{"compound": "Mo5 Ti1", "space_group": "C2/m", "method": "HISS", "calculated band gap [eV]": 0.0}
{"compound": "Cd1 Lu1 N1 O1", "space_group": "Pmma", "method": "DD-RSH-CAM", "calculated band gap [eV]": 2.2}